Computed values

[HSE06] Ru₃Co₃Ge₂Si₄ in Amm2, orthorhombic, V_Ru⁰ defect (next to 2 Co, 4 Ge, 4 Ru and 4 Si), periodic cell with 36 atoms: DOS near EF (about ±0.4 eV) = 0.218 states/eV per atom, spin polarization ratio near the Fermi energy = 26.75 %, net μ_spin per cell = 9.553 Bohr magnetons, highest spin moment of any atom = 1.427 Bohr magnetons
[r2SCAN+SOC] ordered SnS₁.₇₅Te₀.₂₅ in Pm, monoclinic, Sn_S⁰ defect (site 4 of 7), periodic cell with 24 atoms: DOS near EF (about ±0.4 eV) = 0.204 states/eV per atom
[r2SCAN+rVV10] (101)-oriented CaCu₈As₄ surface in I4/m, tetragonal, film thickness 3.6 Å: workfunction = 4.7 eV
[rev-vdW-DF2] CaAu₅Ge₂ in Immm, orthorhombic: calculated E_gap = 0.0 eV
[r2SCAN] RhCo5Pt2 in I4/mmm, neutral Pt-on-Co antisite (next to 8 Co and 4 Pt), 32-atom cell: DOS near EF (about ±0.4 eV) = 0.882 states/eV per atom, spin polarization ratio near the Fermi energy = -60.89 %, net μ_spin per cell = 44.41 Bohr magnetons, highest spin moment of any atom = 2.071 Bohr magnetons
[r2SCAN+rVV10+SOC] hcp Y in P63/mmc, Sc substituting for Y, 1 in 36: substitution energy E_sub = 0.1 eV
[LDA] NbCo2Al3 in P4/mmm, Zn substituting for Al (8-fold site), 1 in 12 (remark: doubtful: it includes the strain energy of another functional's geometry): substitution energy E_sub = 1.1 eV
[r2SCAN] Pt₃In in C2/m, monoclinic, Nᵢ⁰ defect, periodic cell with 32 atoms: largest displacement of a host atom = 0.271 angstrom
[HSEsol] FeAlO₄ in I4₁md, tetragonal (remark: not the ground state): net magnetization = 0.5 μB/atom
[HSEsol] Ca6IrAg5 in Cmmm, (010) surface, 7.6 Å film (remark: doubtful: it includes the strain energy of another functional's geometry): specific surface energy = 0.6 J m-2
[TASK] Cs2TeO2F4 in C2/m, Cl substituting for O, 1 in 8: calculated maximum bandgap in the neighbourhood of the Fermi energy = 2.610 eV, calculated energy gap between occupied and unoccupied states = 0.927 eV
[PBEsol] Pt2Si in P-62m: DOS near EF (about ±0.4 eV) = 0.215 states/eV per atom
[TASK] YScCTe in P6₃mc, hexagonal: DOS near EF (about ±0.4 eV) = 0.108 states/eV per atom
[r2SCAN+D4] K2SiH6 in P-3m1, (11-20) surface, 7.9 Å film: ionisation energy = 4.0 eV
[r2SCAN] Hf4Cu4Sn2Si2AsP3 in Fmm2: volume = 16 A^3/atom
[HISS] Ru4NiSi5 in C2/m, (100) surface, 11.7 Å film: calculated E_gap = 0.0 eV